First-principles data

[DFT-PBEsol] AuMn3W2 (P6_3/mmc, No. 194): magnetization M = 0.23 μ_B/atom
[WC] LiGdMg2 (I4/mmm, No. 139): magnetization M = 0.00 μ_B/atom
[DFT-PBEsol] Fe2Pd5 (C2/c), -2.4% uniaxial strain along [010], other dimensions held: magnetization M = 1.12 μ_B/atom
[DFT-PBEsol] Pd4Mn2SiGe (Amm2, No. 38), FM ordering: magnetization M = 1.02 μ_B/atom
[HSE12s] InCr4Te8 (F-43m, No. 216), parallel spin alignment: magnetization M = 0.90 μ_B/atom
[DFT-PBEsol] FeCoPd6 (P4/mmm), -2.25% biaxial strain in the (001) plane: magnetization M = 0.88 μ_B/atom
[MS0] FeTlH6 (R-3, No. 148) (remark: not the ground state): magnetization M = 0.13 μ_B/atom
[r2SCAN+SOC] iron monoaluminide (Pm-3m, No. 221): magnetization M = 0.39 μ_B/atom
[DFT (r2SCAN)] cobalt (P4_132, No. 213), -4.5% (110) biaxial strain, out-of-plane dimension fixed: magnetization M = 1.74 μ_B/atom; vs experiment: unstrained Co (phase not stated): saturation moment per atom 1.72 μB (at absolute zero)
[DFT-PBEsol] Ni2PdFeN (P4/mmm, No. 123): magnetization M = 0.77 μ_B/atom
[hybrid DFT (HSE06)] K2AgMnBr6 (C2/m), spins ferromagnetic: magnetization M = 0.40 μ_B/atom
[DFT (r2SCAN)] LaCr7O12 (Im-3): magnetization M = 1.05 μ_B/atom